Calculated properties

compound, symmetry, functional, remark, formation energy [eV per atom]
TaMoS3Se, P3m1, PBE+D3(BJ), -, -1.0
Co₃Cu₅, Im3̄m, r2SCAN+rVV10, doubtful: it includes the strain energy of another functional's geometry, 0.2
SnAl₂BaO₆, P4/mmm, LAK, doubtful: it includes the strain energy of another functional's geometry, -2.5
SrCaHfSnO6, F-43m, revTPSS, doubtful: it includes the strain energy of another functional's geometry, -2.8
ZrNb2IrSi4, Pm, PBE, doubtful: it includes the strain energy of another functional's geometry, -0.5
Pb₃S₂Se, Immm, PBE, doubtful: it includes the strain energy of another functional's geometry, -0.5
Co3Al4, Cm, PBE, doubtful: it includes the strain energy of another functional's geometry, -0.3
Sr3CoSi2O8, C2/c, PBE+U, -, -3.1